1. chromium platinum silicide CrPt3Si2 (P-62m, #189): r²SCAN ΔE_f -0.6 eV/atom
2. RbLi5Ca3B21F6 (P4/mmm): HSE06 calculated band gap E_g 0.4 eV
3. platinum iridium bromide PtIrBr7 (C2/m, #12): r2SCAN+rVV10 calculated density 6.50 g/cm³, formation energy with respect to competing phases 3 meV atom⁻¹, crystal binding energy relative to isolated atoms 3.02 eV/atom
4. MnCoAl2 (R-3m): r²SCAN volume per atom 13 Å³ per atom